PBEsol on HSE06 geometries gives Ga on Si's site next to Se on Si's site in diamond cubic Si [Fd-3m] (charge 0, spin 1/2, about C3v symmetry, nucleus: Si with 4 Si at 2.36 Å, 5.83 Å from the atom with the most spin, mean of 6 alike) (remark: probably depends on the cell's size) a ∫(ρ↑ − ρ↓) dV over the atom's Voronoi cell of 0.007 electrons.
hybrid DFT (HSE06) gives Pd on Si's site in 4H-SiC [P63mc] (4H polytype, charge +1, spin 1/2, on the hexagonal site of Si, about C3v symmetry, nucleus: Pd with 4 C at 2.02 to 2.09 Å, part of the defect, 2.09 Å from the atom with the most spin) a ∫(ρ↑ − ρ↓) dV over the atom's Voronoi cell of 0.256 electrons, a net s-electron spin within the atom's projector augmented-wave sphere of -0.002 electrons, a local p-channel spin population (PAW-sphere projection) of 0.039 electrons, a d-projected spin magnetization within the atom's PAW sphere of 0.168 electrons and an atomic f spin population ρ_f (PAW sphere) of 0.001 electrons.
PBEsol on HSE06 geometries predicts that the F_O-Zr_Hf complex in monoclinic HfO2 [No. 14] (charge 0, spin 1/2, on the O site with 3 Hf at a mean 2.08 Å, about C1 symmetry, nucleus: Hf with 7 O at 2.04 to 2.25 Å, 5.79 Å from the atom with the most spin) has a ∫(ρ↑ − ρ↓) dV over the atom's Voronoi cell of 0.006 electrons.
hybrid DFT (HSE06) gives Al on Hf's site next to Ta on Hf's site in HfZrO4 [Pc] (polar orthorhombic phase, Hf and Zr in alternate (001) planes, charge +1, spin 1/2, about C1 symmetry, nucleus: Hf with 7 O at 2.02 to 2.47 Å, 2.47 Å from the atom with the most spin) a ∫(ρ↑ − ρ↓) dV over the atom's Voronoi cell of -0.006 electrons and a d-projected spin magnetization within the atom's PAW sphere of -0.006 electrons.